Calculated properties

Crystal, Symmetry, Theory, Remark, Total magnetic moment per atom [Bohr magnetons per atom], experiment
Na2Mn9O18, Pbam, r2SCAN+U, the magnetic order is undecided, 1.00, -
KAu2, I4/mmm, PBE, -, 0.00, -
Na8O(PO4)2, R-3, r2SCAN, -, 0.00, -
KVMoF6, Cm, r2SCAN+U, -, 0.00, -
LaIr2B2C, I4/mmm, PBE, -, 0.00, -
Cs2PdBr4Cl2, I4/mmm, r2SCAN, -, 0.00, -
Li2SrCl4, Ama2, PBE, -, 0.00, -
IrSeBr, P-3, r2SCAN+D4, -, 0.00, -
Cu13Ti5Se16, I-42m, r2SCAN+rVV10, the magnetic order is undecided, 0.03, -
Cs2CaMgF6, Fm-3m, r2SCAN0, -, 0.00, -
PrFe2B6, Pmma, PBE, 4f moments left out, 0.00, -
Hg4AsCl4, C2/m, r2SCAN+rVV10, -, 0.00, -
Cu3Zr2F17, R-3m, r2SCAN, -, 0.00, -
LuNiSi, Pnma, PBE, -, 0.00, -
EuPtIn4, Cmcm, r2SCAN, -, 0.00, -
Cs2Sn2O3, R-3m, PBE, -, 0.00, -
Cs3Hg13, Fm-3m, r2SCAN, -, 0.00, -
KMoSe2, Cmmm, r2SCAN, -, 0.00, -
La2CuNiO6, R-3, r2SCAN, -, 0.10, -
BeBC, P-3m1, r2SCAN, -, 0.00, -
LaB3O6, R3, r2SCAN, -, 0.00, -
BaZnOSe, P63mc, r2SCAN, -, 0.00, -
YNi9Si4, I4/mcm, r2SCAN, -, 0.00, -
Na2AgBiO4, P2/m, r2SCAN, -, 0.00, -
Ta3PdH3, Pmma, PBE, -, 0.00, -
C1b MnRhSb, -, r2SCAN+rVV10, the magnetic order is undecided, 1.22, saturation moment per atom = 1.21 μB (C1_b half-Heusler)
YZnB4, Cmmm, PBE, -, 0.00, -
Heusler ScCu2In, -, PBE, -, 0.00, -
Zr3Fe4Ge4, I4/mmm, r2SCAN, the magnetic order is undecided, 0.96, -
RbCa2Tl, Fm-3m, r2SCAN, -, 0.00, -
MnCoPtAl, F-43m, r2SCAN, -, 1.25, -
Heusler Ru2MnGa, Fm-3m, r2SCAN, -, 0.00, -